Computed values

Within PBEsol on HSE06 geometries, an Au_Ge center in tetragonal GeO₂ (charge 0, spin 1/2, about C2h symmetry, nucleus: O with 3 Ge at 1.87 to 1.90 Å, 4.47 Å from the atom with the most spin, mean of 4 alike) is found to have a ¹⁷O isotropic hyperfine coupling constant of -2.23 MHz, a ¹⁷O anisotropic HFCC A_aniso (A∥ = A_iso + 2A_aniso) of -1.97 MHz, an eQV_zz/h at the ¹⁷O nucleus of 7.80 MHz and an atomic spin population (Voronoi partitioning) of 0.011 electrons.

V_Ga-Hᵢ in beta-Ga₂O₃ [C2/m] (Ga site with 4 O ligands, mean bond length 1.84 Å, net spin moment 1 μB when the charge is +1 and 2 μB when it is 0, metastable geometry at charge +1) was studied in HSE (remark: may be a broken-symmetry spin state; one charge is never the lowest (negative U); the spin is unsure; the carrier's state changes on the way, so the curve is extrapolated; from an extrapolated curve; such barriers missed their lab check, and real ones can be far lower), where its ΔE_b for electron capture, q = +1 (classical, from potential energy curves along the configuration coordinate) equals 1.04 eV.

A Mn_Mg center in periclase (MgO) (total spin moment of 3 μB in the +2 charge state and 4 μB in the +1 charge state) was studied in r²SCAN (remark: such values missed their lab check), where its energy released on relaxing charge state +2 from the equilibrium geometry of charge state +1 to its own equals 1.40 eV, its HR factor, q = +2, starting at the q = +1 geometry equals 20, its effective phonon energy at charge +2, +2/+1 configuration coordinate equals 63 meV, its energy released on relaxing charge state +1 from the equilibrium geometry of charge state +2 to its own equals 1.57 eV, its HR factor, q = +1, starting at the q = +2 geometry equals 23 and its effective phonon energy at charge +1, +2/+1 configuration coordinate equals 62 meV.

Within r²SCAN with semicore states, a Zn atom (bonded to 4 O at 1.90 to 1.97 Å) in amorphous In-Zn oxide (In:Zn = 1:5) (defect-free, quenched sample 6) (remark: such values missed their lab check; a learned potential made the glass) is found to have a QCC C_Q for Zn-67 of 21.1 MHz.

Within r²SCAN on HSE06 geometries, C_Si-Hf_Si in β-Si₃N₄ [P6₃/m] (charge -1, spin 1/2, about Cs symmetry, nucleus: C with 3 N at 1.38 to 1.46 Å, part of the defect and with the most spin) (remark: in a test radical the isotropic part was over 25% off the all-electron value) is found to have a ¹³C isotropic hyperfine parameter a_iso of 195 MHz and a b(¹³C) (where A∥ = a + 2b) of 78.3 MHz.

a bilayer of ZrSSe (S-Zr-Se from the bottom) on HfSe2 in AbC AcB stacking (sites lettered from the bottom, anions in capitals, strained to a common lattice) was studied in r²SCAN+rVV10 (remark: not checked against measurements), where its vertical distance between the nearest atomic planes of adjacent layers equals 3.135 Å, its electrostatic potential offset between vacuum plateaus (top minus bottom) equals -51.3 mV, its rigid-layer shear mode frequency equals 12.8 1/cm, its wavenumber of the rigid-layer breathing mode equals 29.9 1/cm and its areal density of electrons transferred from the bottom to the top layer equals -0.11 ×10¹² cm⁻².

Within DD-r²SCAN, a Nb_Si center in zincblende Si₀.₅Ge₀.₅ [F-43m] (chemically ordered alloy, most stable configuration at every charge state) (remark: not checked against measurements) is found to have a relaxation volume for q = +1, E_F at the VBM of 2.5 Å³, a defect relaxation volume in charge state +1 at E_F = E_CBM of -0.2 Å³, a formation energy shift per percent of tensile biaxial (001) strain, q = +1, at E_F = E_V of -17 meV/%, a dE_f/dε for uniaxial stress ∥ [110] (ε > 0 in tension, q = +1, E_F = E_VBM, min. over orientations) of -63 meV/% and a formation energy change per unit tensile strain under [110] uniaxial stress, highest value over orientations, q = +1, E_F at the valence band maximum of 46 meV/%.

An O atom (bonded to 4 In; 2.95 Å from the defect) at interstitial H (charge -1; as H on metal; nearest metals In at 1.9 Å, In at 1.9 Å, In at 2.8 Å, Ga at 3.0 Å and Ga at 3.1 Å) in amorphous In-Ga-Zn oxide (In:Ga:Zn = 2:3:1) was studied in r²SCAN (remark: such values missed their lab check; a learned potential made the glass; usually not the lowest form at this charge; includes a lasting rearrangement of the glass), where its electric quadrupole coupling constant C_Q of the O-17 nucleus equals 4.23 MHz and its EFG asymmetry parameter η equals 0.09.

Within TASK, near-interface N vacancy in Al₂O₃/Al₀.₂₅Ga₀.₇₅N(0001) (interface 2: N-polar Al₀.₂₅Ga₀.₇₅N(000-1) against Al₂O₃, site 3.5 Å into Al₀.₂₅Ga₀.₇₅N with 4 Ga neighbours) (remark: one site in one model; not converged with the cell's size; the same calculation in HSE06 missed its lab check) is found to have a disproportionation energy U_eff for 2 D^q → D^(q+1) + D^(q−1), q = +2 of -0.30 eV.

a shorted capacitor of tetragonal (P4mm) PbTiO3 (001) on SrO-ended SrRuO3(001) and under Pd(001) (17 cation planes thick, ending in TiO2, cubic perovskite SrRuO3 and fcc Pd strained to fit the film, abrupt single-domain model, polarized away from the top interface, planes counted from the interface that the polarization points away from) was studied in r²SCAN+rVV10 (remark: not checked against measurements), where its DOS(E_F) of cation plane 1 equals 0.072 per eV per cation, its DOS(E_F) of cation plane 2 equals 0.0062 per eV per cation, its DOS(E_F) of cation plane 3 equals 0.0031 per eV per cation, its DOS(E_F) of cation plane 4 equals 0.00026 per eV per cation, its DOS(E_F) of cation plane 5 equals 0.00011 per eV per cation and its DOS(E_F) of cation plane 6 equals 1.6e-05 per eV per cation.

Within r²SCAN+rVV10, a SnS-type PbGeSSe monolayer in which Ge and S sit on the upper side and Pb and Se on the lower side (with the polar displacement turned along the zigzag axis, on the polar form's lattice) (remark: not checked against measurements) is found to have an E − E_polar of 338.79 meV per 4-atom cell.

the NbN(100) surface carrying 2.6 adsorbed hydrogen atoms per nm², with no adsorbates beforehand (0.78 nm² supercell) was studied in RPBE//r²SCAN+rVV10, where its electron work function equals 4.11 eV and its Δφ vs. the unmodified surface equals 1.10 eV.

Within HSE06 on r²SCAN geometries, a Zn atom (bonded to 4 O; 3.75 Å from the defect) at an O vacancy holding one H (charge +1; as H on metal; the missing O was bonded to 1 Ga and 2 Zn; nearest metals Ga at 1.8 Å, Zn at 1.9 Å, Zn at 2.4 Å, Zn at 3.3 Å and Zn at 3.6 Å) in amorphous gallium zinc oxide with an atomic Ga:Zn ratio of 1:5 (remark: such values missed their lab check; a learned potential made the glass) is found to have a QCC C_Q for Zn-67 of 27.2 MHz.

Within r²SCAN, a pair of substitutional iridium (replacing copper) and interstitial oxygen atoms in Cu [Fm-3m] (separated by 4.07 Å, 1 host atom adjacent to both, 6 Cu around O, 108-site supercell) (remark: not checked against measurements) is found to have an E_bind (> 0 attractive, < 0 repulsive) of -0.004 eV.

An O atom (bonded to 3 Ga; 2.52 Å from the defect) at interstitial H (charge -1; as H on metal; nearest metals Ga at 1.7 Å, Ga at 1.8 Å, Ga at 2.8 Å, Ga at 3.0 Å and Ga at 3.6 Å) in amorphous gallium zinc oxide with an atomic Ga:Zn ratio of 5:1 was studied in r²SCAN (remark: such values missed their lab check; a learned potential made the glass; usually not the lowest form at this charge; includes a lasting rearrangement of the glass), where its electric quadrupole coupling constant C_Q of the O-17 nucleus equals 5.25 MHz and its EFG asymmetry parameter η equals 0.28.

Within r²SCAN, interstitial Br in Ni2Si [Pnma] (most stable site, Br takes a site of Si and pushes that atom out, Br next to 9 Ni and 1 Si, host Si/Ni displaced off the lattice sites) (remark: rough, from a coarse k-mesh) is found to have a defect relaxation volume of 28.8 Å³.

Within r²SCAN + transition-state theory with a kT/h prefactor, a Ga dangling bond (backed by three As) near the interface of Al2O3 on In0.5Ga0.5As(110) (1.2 Å into the In0.5Ga0.5As from interface 1, the upper (110) face of In0.5Ga0.5As against Al2O3, total charge 0, reaction: Ga-H → bare Ga + H on a nearby anion) (remark: one path at one site in one model; not checked against measurements) is found to have a log₁₀ of the forward reaction rate (s⁻¹) including zero-point energy at 125 °C of -17.9, a log₁₀ of the forward reaction rate (s⁻¹) including zero-point energy at 400 °C of -5.1, a log10(k_rev/s⁻¹) with zero-point energy correction at 125 °C of 5.1 and a log10(k_rev/s⁻¹) with zero-point energy correction at 400 °C of 8.5.

Within ωB97M-V/SMD//B3LYP-D4, the O-O-bond-conserving cleavage of the Si-N bond of Si(OH)₃-NHSi(OH)₃ by anionic HO₂⁻ in water (cluster model of silicon nitride) (microsolvated by 3 extra waters, 1 mol/L etchant, associative route) (remark: this method missed its lab check; ωB97M-V's Si-N barriers are far below those from measured etch rates) is found to have a free energy of activation ΔG_act (25 °C, max. rise from reactants or any prior minimum) of 49.3 kJ mol⁻¹, a lg(k/s⁻¹) per bond from Eyring theory at 25 °C and c(etchant) = 1 mol/L of 4.2 and a log k_2 (Eyring, per bond, k_2 in M⁻¹ s⁻¹, 25 °C, infinite dilution) of 7.2.

Within HSE, a Wᵢ center in 1T-HfS₂ is found to have a d_min(W–S), q = 0 of 2.49 Å.

Within r²SCAN, V_Hf-Hᵢ in o-HfO₂ [Pca2₁] (charge -1, C1 symmetry, local vibrational mode: the 2nd highest of 3, a bend or wag of H across its bond to O) is found to have a harmonic vibrational frequency of 1032 1/cm and a harmonic vibrational frequency with ¹⁸O substituted for ¹⁶O at an O site 0.98 Å from the defect H atom of 1029 1/cm.

Y_Zr-Hᵢ in monoclinic ZrO₂ (charge -1, spin 1/2, about C1 symmetry, nucleus: Y with 7 O at 2.16 to 2.36 Å, part of the defect, 4.25 Å from the atom with the most spin) was studied in r²SCAN on HSE06 geometries (remark: this charge is never the stable one), where its atomic spin population (Voronoi partitioning) equals 0.000 electrons.

the aqueous cleavage of the Ga-O bond of Ga(OH)2(H2O)-OSi(OH)3 (a cluster model of a silicate of Ga) by HF with H3O⁺ (3 further explicit waters, etchant at 1 mol/L, its parts already together, a path on which the metal first binds the new group) was studied in ωB97M-V/C-PCM//B3LYP-D4 (remark: this method missed its lab check; the change with temperature is unreliable; the metal has fewer neighbors than in many solids, so may react far more easily than its film; the metal may hold too few waters; ωB97M-V's barriers on metals are below measured ones; forms with a further bridge, which can be much lower, were left out), where its log10 of the pseudo-first-order Eyring rate constant per bond in s⁻¹ at 80 °C and 1 mol/L preassociated etchant equals 3.6.

Ga_Hf-Sc_Hf in ordered Hf₀.₅Zr₀.₅O₂ [Pc] (polar orthorhombic phase, Hf and Zr in alternate (001) planes, charge -1, spin 1/2, about C1 symmetry, nucleus: Ga with 6 O at 1.98 to 2.06 Å, part of the defect, 2.0 Å from the atom with the most spin) was studied in r²SCAN on HSE06 geometries (remark: this charge is never the stable one; the isotropic part lacks core polarization; in a test radical the isotropic part was over 25% off the all-electron value), where its Fermi contact term for ⁶⁹Ga equals -93.9 MHz and its ⁶⁹Ga anisotropic hyperfine parameter b (A∥ = a + 2b) equals 0.91 MHz.

Within HSE, an O vacancy holding one H (charge 0; as H on metal; the missing O was bonded to 3 Ga; nearest metals Ga at 1.9 Å, Ga at 1.9 Å, Ga at 2.5 Å, Ga at 3.3 Å and Ga at 3.5 Å) in amorphous In-Ga oxide (In:Ga = 1:5) (remark: not checked against measurements; a learned potential made the glass) is found to have an energy relative to the average of the two neighboring charge states (positive if this form is never stable) of 1.45 eV.

A Si_P center in ordered In₀.₂₅Al₀.₇₅P [P-43m] (atomically ordered alloy) was studied in HSE (remark: not checked against measurements), where its free-to-bound emission linewidth at 300 K (electron capture in charge state 0) equals 0.33 eV.

the step in which adsorbed CH₂CH₂CO and adsorbed O react to give adsorbed CHCH₂CO and adsorbed OH on Ir(100) was studied in rev-vdW-DF2, where its d_TS(C-H), breaking bond equals 1.39 Å, its H-O bond length in the transition state (forming bond) equals 1.23 Å, its modulus of the imaginary harmonic frequency of the transition structure on a rigid slab equals 1419 1/cm, its Bader charge on the adsorbate in the transition state (net) equals -1.05 e and its zero-point energy correction to the forward activation energy equals -0.20 eV.

Within harmonic transition-state theory on r²SCAN+rVV10//rev-vdW-DF2, detachment of CH₂CHCH₂ from surface-bound Pt(CH₂CHCH₂), with both CH₂CHCH₂ and Pt staying adsorbed, on Pt(111) (remark: the same calculation in rev-vdW-DF2 missed its lab check on barriers) is found to have a lg(k_fwd/s⁻¹) at 200 °C of 5.9, a lg(k_fwd/s⁻¹) at 300 °C of 7.0, a lg(k_fwd/s⁻¹) at 400 °C of 7.8 and a log10 of the backward rate constant in site⁻¹ s⁻¹ at 300 °C and unit coverages of 9.7.

Within r²SCAN, a Naᵢ center in RhSi [Pnma] (remark: not checked against measurements; it pushes an atom of Si off its site) is found to have a dissolution energy of Na, referenced to bulk Na of 4.39 eV.

[CH₃][N]1[Si]2[N]([CH₃])[C]12[CH₃](ads) → cyclo[C(CH₃)(NCH₃)N(CH₃)Si](ads) on Ni(111) was studied in rev-vdW-DF2 (remark: not checked against measurements; a bond is so stretched that an adsorbate may be little more than its pieces), where its surface reaction energy ΔE, each adsorbate in its own cell equals 0.74 eV.

Within PBEsol + harmonic transition-state theory on rescaled r²SCAN geometries and vibrations, diffusion of interstitial O in Mo₂C [Pbcn] (in the direction of most rapid transport, [001]) (remark: not checked against measurements; the lowest interstitial has a host atom off its site, which may take a high barrier to reach; in the undisturbed crystal it would dissolve less, bind to vacancies more strongly and perhaps move faster; most of the impurity would be trapped at vacancies, so a measured diffusivity would be lower; reaching this path from the most stable site may cost more) is found to have a base-10 logarithm of the diffusivity D (m²/s) at 100 °C of -18.1, a base-10 logarithm of the diffusivity D (m²/s) at 400 °C of -13.0, a base-10 logarithm of the diffusivity D (m²/s) at 800 °C of -10.8, a diffusion activation energy Q (from the slope of the Arrhenius plot at 400 °C) of 0.83 eV and a log₁₀ of the diffusivity prefactor in m²/s at 400 °C of -6.9.

Within HSE06+rVV10 on r²SCAN+rVV10 geometries, one Bi atom on suspended single-layer 1H-MoSe₂ with one O substituting for Se on the upper side (as adsorbed, incident from above, supercell with 81 atoms in the sheet) is found to have an absolute HOMO level on the vacuum scale, atom side of -5.32 eV and an E_LUMO vs. vacuum level on the side with the atom of -3.94 eV.

[TeOF₄]2− in water (singlet, square-pyramidal) was studied in B3LYP-D4/C-PCM with no outer waters, where its zero-point energy (ZPE) equals 20.3 kJ mol⁻¹ and its coordination number of the Te center equals 5.